First-principles data

## hexagonal Lu5Tl3 (P63/mcm, #193)
r2SCAN results
cell length a: 8.774 Å
c-axis length: 6.441 Å